| Compound | Space group | System | Functional | Bond length C-Ta (at the defect) [Å] |
|---|---|---|---|---|
| monoclinic hafnium oxide | P21/c | (C_{O}–Ta_{Hf}) defect complex, charge state -2, 4-fold coordinated O site, C1 symmetry | HSE06 at r²SCAN's lattice | 2.032 |
| monoclinic ZrO2 | P21/c | C on O's site next to Ta on Zr's site, charge -1, at a 4-fold site of O, C1 symmetry | HSE06 at r²SCAN's lattice | 1.971 |
| monoclinic HfZrO4 (HZO) | Pc | (C_{O}–Ta_{Hf}) defect complex, orthorhombic (polar), (001) planes occupied alternately by Hf and Zr, defect charge -1, O site with CN = 4, C1 local symmetry | RPBE at r²SCAN's lattice | 1.957 |